[r2SCAN+rVV10] perovskite (CaTiO₃)_8 containing 4 Ca-site Ba and 4 Ti-site Hf, one quasi-random cell, stress-free, space group P1 (remark: not checked against measurements): proportion of the valence band edge derived from oxygen states = 0.97, Ti contribution to the conduction band minimum = 0.84, Hf contribution to the conduction band minimum = 0.07, O contribution to the conduction band minimum = 0.07
[r2SCAN with a full core hole] amorphous In-Ga oxide (In:Ga = 1:2), O atom (neighbours Ga at 1.82 Å (which has 4 O), Ga at 1.85 Å (4 O), In at 2.16 Å (6 O); 3.89 Å from the defect) at an O vacancy (charge +2; the missing O was bonded to 1 In and 2 Ga; nearest metals Ga at 2.1 Å, Ga at 2.2 Å, In at 2.9 Å, In at 3.3 Å and Ga at 3.4 Å), 1 eV broadening, energy scale calibrated to ZnO's measured peak (remark: not checked against measurements; a learned potential made the glass): absolute height of the 1st of 4 peaks in the oxygen K-edge absorption spectrum = 1.25 Mb, maximum cross-section σ_max of O K-edge absorption peak 2 of 4 = 0.84 Mb, O K-edge absorption cross section at the 3rd of 4 peaks = 0.80 Mb, O K-edge NEXAFS peak height (absolute cross section, 4th of 4 peaks) = 0.81 Mb